Simulation summary

We ran HSE06 on Ge-substituted wurtzite GaN (cation-site fraction 12.5%) with compensating cation vacancies (cation-site fraction 4.17%) (zero stress, one Ga40Ge6N48 special quasirandom structure (SQS), single-domain) (remark: not checked against measurements) and found that its elastic constant C11 is 341 GPa, its elastic constant C12 is 122 GPa, its elastic constant C13 is 88 GPa, its elastic constant C33 is 369 GPa and its elastic constant C44 is 94 GPa.
When H on F's site in CaF2 (space group Fm-3m) is calculated with HSE06 (remark: a charge may not be stable; the host's gap may be too narrow), the transition level above valence band (0/-2) is 9.43 eV and the transition level below conduction band (0/-2) is 0.01 eV.
When MoCl5 adsorbed on a full inhibitor layer of aniline (bound by aniline → C6H6N* + ½ H2; 4.5 per nm²), less one molecule per cell, on TiN(100) (clean surface) (10 Pa gas pressure, 1.78 nm² cell) is calculated with transition-state theory on optB88-vdW//r²SCAN+rVV10 (remark: not checked against measurements; the adsorbed precursor is ionized, so this holds only at about one per cell; with estimated vibrations), the log10 of the equilibrium fractional coverage by the intact molecule, ignoring reactions (400 °C) is -3.2.
When the formation of [Cu(NH2OH)2(H2O)4]²⁺ from [Cu(NH2OH)(H2O)5]²⁺ and NH2OH in aqueous solution with release of H2O (ligand, in any protonation state: hydroxylamine) is calculated with ωB97M-V/SMD//B3LYP-D4 with no outer waters (remark: this method missed its lab check; the method's mean absolute error on like measurements is 8.1 log units), the log10 of the binding constant at 25 °C is 3.8 and the standard Gibbs energy of reaction at 25 °C is -21.7 kJ/mol.
When the 2-electron reduction of [AuCl2(H2O)2]⁺ to [AuCl2]⁻ and 2 H2O in aqueous solution is calculated with ωB97M-V/C-PCM//B3LYP-D4 with no outer waters and a literature proton hydration energy (remark: the same calculation in ωB97M-V/SMD missed its lab check), the standard reduction potential vs SHE is 2.05 V.
We ran scalar-relativistic CCSD(T) on a single gas-phase pair of neutral V and Se atoms (lowest-lying state found, unrestricted orbitals) (remark: unlike r2SCAN's) and found that its net number of unpaired spins (1 Å apart) is 1 and its net number of unpaired spins (1.5 Å apart) is 1.
We ran rev-vdW-DF2 on the dissociation of adsorbed N2H4 into adsorbed NH2NH and H on NH-precovered Ru(0001) (5.9 NH per nm²) (surface cell area 1.02 nm²) (remark: not checked against measurements) and found that its reaction energy (each species adsorbed separately) is -0.59 eV.
We ran CCSD(T)//PBE0-D3(BJ) on the gas-phase reaction Mo(EtCp)(CO)2(NO) + NH3 → Mo(NH2)(CO)2(NO) + EtCpH (remark: not checked against measurements; the saddle lies below the separated products; the barrier from the reactants' complex may be much higher) and found that its activation enthalpy at 298 K (one step, from separated reactants) is 175.4 kJ/mol.
When a surface O atom (bonded to 2 Al, and to Al of the adsorbate; 0.1 Å above the adsorbate-free surface's top heavy atom; one of 2 alike) beside reacted AlMe2Cl (split into C2H6Al (on Al and O) and Cl (on Al)) on bare a-Al2O3 surface (0.90 nm⁻² coverage) is calculated with r²SCAN on r²SCAN+rVV10 geometries (remark: one small patch, and a learned potential made the glass; other products may be lower), the Bader charge of O (ground state) is -1.67 e, the Bader charge of O (with the core hole, counting its charge) is -0.94 e and the range of the initial-state O 1s shifts over the like atoms (highest less lowest) is 0.11 eV.
We ran r²SCAN+rVV10 on rutile-phase TiO2 with 1 substitutional Si on the Ti sublattice per 8-formula-unit supercell (C2/m, cell relaxed at zero pressure) (remark: not checked against measurements) and found that its effective coordination number of Si is 5.9, its largest displacement of Si from its ideal site is 0.00 Å and its largest displacement of O from its ideal site is 0.16 Å.
When random vacancies on the Al sublattice of ScAl (space group Pm-3m) (12% of Al sites, equivalent to 6.1 per 100 total lattice sites) is calculated with PBEsol, the typical distance from Al to the nearest Al is 3.21 Å, the typical distance from Al to the nearest Sc is 2.86 Å and the typical distance from Sc to the nearest Sc is 3.18 Å.
We ran B2GP-PLYP-D3(BJ)//ωB97X-D3(BJ) on gaseous Zn(OMe) (name: methoxozinc) (remark: not checked against measurements; the ion is at best metastable) and found that its adiabatic ionization energy is 8.36 eV.
When the reaction O-H* + Ru(EtCp)2 → O-Ru(EtCp)* + EtCpH (Ru(EtCp)2 = bis(ethylcyclopentadienyl)ruthenium) at a full inhibitor layer of trimethoxy(phenyl)silane (bound by SiPh(OMe)3 + H* → SiC8H11O2* + CH4O; 2.1 per nm²), less one molecule per cell, on a-SiO2 with a surface OH coverage of 4.1 per nm² (1.45 nm² supercell) is calculated with ωB97M-V//r²SCAN+rVV10 (remark: not checked against measurements; one patch of a glass that a learned potential made; the reference layer relaxed to a lower form; the slab has a lower form), the transition-state energy (relative to the separated reactants) is 1.11 eV, the activation barrier (from the adsorbed state) is 2.20 eV, the reaction energy (from the separated reactants to the adsorbed products) is 0.44 eV and the reaction energy (from the separated reactants to the separated products) is 2.05 eV.
We ran r2SCAN on a Zn atom (bonded to 3 O and 1 H; to 4 O without the defect; 1.68 Å from the defect) at an O vacancy holding one H (charge +1; as H on metal; the missing O was bonded to 4 Zn; nearest metals Zn at 1.7 Å, Zn at 2.1 Å, Zn at 2.8 Å, Zn at 3.2 Å and Zn at 3.6 Å) in amorphous gallium zinc oxide with an atomic Ga:Zn ratio of 1:5 (remark: such values missed their lab check; a learned potential made the glass; includes a lasting rearrangement of the glass) and found that its quadrupole coupling C_Q of ⁶⁷Zn is -5.4 MHz and its field-gradient asymmetry η is 0.23.
We ran r2SCAN on the Ge_Sb defect in gallium antimonide (charge state -1) and found that its on-site force constant of Ge (in any direction) is 10.3 eV/Å².
We ran r2SCAN on interstitial H in amorphous In-Ga oxide (In:Ga = 1:1) (mean over O sites bonded to 3 Ga) (remark: a learned potential made the glass; not checked against measurements) and found that its energy relative to the average O site (charge +1) is 0.01 eV.